First-principles data

Compound, System, Functional, Remark, Reaction threshold energy from thermochemistry at 0 K [eV]
gas-phase dissociative electron attachment e⁻ + Cu(acac)(NMe3) → Cu(NMe3)⁻ (as loosely held pieces) + acac, acac: acetylacetonato, r²SCAN-D4//ωB97X-D3(BJ), not checked against measurements, 3.49
the gas-phase dissociative ionization e⁻ + SnCl2(NMe2)2 → SnCl2(NMe2) + NMe2⁺ (rearranged) + 2 e⁻, -, ωB97M-V//ωB97X-D3(BJ), not checked against measurements, 7.90
the gas-phase dissociative ionization e⁻ + Co(vtms)(CO)2(NO) → Co(vtms)(CO)(NO)⁺ (rearranged) + CO + 2 e⁻, vtms: vinyltrimethylsilane, ωB97M-V//ωB97X-D3(BJ), not checked against measurements; far from the other functionals; spin-contaminated, 7.56
gas-phase ion-pair formation e⁻ + Te(NHMe)(NEtMe) → Te(NHMe)⁻ + NEtMe⁺ (rearranged) + e⁻, -, PBE0-D3(BJ)//ωB97X-D3(BJ), not checked against measurements, 5.46
gas-phase dissociative ionization e⁻ + ZrPh(OMe)3 → Zr(OMe)3 + Ph⁺ + 2 e⁻, -, PBE0-D3(BJ)//ωB97X-D3(BJ), not checked against measurements, 11.64
gas-phase dissociative ionization e⁻ + WCl5(NHtBu) → WCl5⁺ + NHtBu + 2 e⁻, -, B2GP-PLYP-D3(BJ)//ωB97X-D3(BJ), not checked against measurements, 10.95
the gas-phase dissociative ionization e⁻ + InH(NMe2)2 → In(NMe2)2⁺ + H + 2 e⁻, -, CCSD(T)//ωB97X-D3(BJ), not checked against measurements; a ground state's spin is unsure, 9.35
gas-phase dissociative ionization e⁻ + LaCl3(py) → LaCl3 + pyridine⁺ + 2 e⁻, py: pyridine, ωB97M-V//ωB97X-D3(BJ), not checked against measurements, 10.50
the gas-phase dissociative ionization e⁻ + Mo(NtBu)Cl → Mo(NtBu) + Cl⁺ + 2 e⁻, -, CCSD(T)//ωB97X-D3(BJ), not checked against measurements; some of this molecule's thresholds have a large triples correction; a ground state's spin is unsure; spin-contaminated, 17.85
gas-phase dissociative ionization e⁻ + Cu(nacnac)(NCMe) → Cu(NCMe) + nacnac⁺ (rearranged) + 2 e⁻, "NCMe: acetonitrile, nacnac: N,N'-dimethyl-2,4-pentanediiminato", ωB97M-V//ωB97X-D3(BJ), not checked against measurements, 8.37
the gas-phase ion-pair formation e⁻ + Mo(NMe2) → Mo⁻ + NMe2⁺ (rearranged) + e⁻, -, r²SCAN-D4//ωB97X-D3(BJ), not checked against measurements, 7.73
the gas-phase ion-pair formation e⁻ + Zr(OMe)4(NCMe) → Zr(OMe)3(NCMe)⁺ + OCH3⁻ + e⁻, NCMe: acetonitrile, ωB97M-V//ωB97X-D3(BJ), not checked against measurements, 7.28